Simulation summary

* C1 Hf6 N5 in C2/m, (100) slab, 13.5 Å thick film: AM05 (remark: doubtful: it includes the strain energy of another functional's geometry) surface formation energy 1.57 J/m2
* Al1 As1 In1 Sb1 in R3m, (11-20) slab, 3.9 Å thick film: MACE-MPA-0 (machine-learned potential) surface formation energy 0.21 J/m2
* ZnSiPAs in R3m, (11-20) surface, 7.8 Å film: PBE+D3 (remark: doubtful: it includes the strain energy of another functional's geometry) surface formation energy 0.65 J/m2
* Cl1 Na1, (110) slab, 18.1 Å thick film: PBE surface formation energy 0.32 J/m2 [lab value: Cl1 Na1 (Fm-3m): surface energy = 0.3 J/m² (in air, splitting)]
* ordered Ga$_{0.5}$Al$_{0.5}$ in R-3m, (10-10) slab, 10.0 Å thick film: PBE (remark: doubtful: it includes the strain energy of another functional's geometry) surface formation energy 0.53 J/m2
* Bi2 O2 Se1 in I4/mmm, (101) slab, 7.4 Å thick film: PW91 (remark: doubtful: it includes the strain energy of another functional's geometry) surface formation energy 0.54 J/m2
* ordered Sn$_{0.5}$Ge$_{0.5}$O$_{2}$ in I-4m2, (100) slab, 5.9 Å thick film: RPBE (remark: doubtful: it includes the strain energy of another functional's geometry) surface formation energy 0.56 J/m2
* galena (PbS) in Fm-3m, (001) slab, 14.9 Å thick film: PBE (remark: doubtful: it includes the strain energy of another functional's geometry) surface formation energy 0.20 J/m2
* HfRh3 in Pm-3m, (111) surface, 6.8 Å film: AM05 (remark: doubtful: it includes the strain energy of another functional's geometry) surface formation energy 2.54 J/m2
* L11 PtCu in R-3m, (11-20) surface, 9.5 Å film: PBEsol surface formation energy 2.21 J/m2
* Ru2Ni in P-3m1, (11-20) surface, 3.9 Å film: MACE-MPA-0 (machine-learned potential) surface formation energy 2.51 J/m2
* Ni1 Ru1 in P4/mmm, (110) slab, 7.3 Å thick film: PBEsol surface formation energy 2.94 J/m2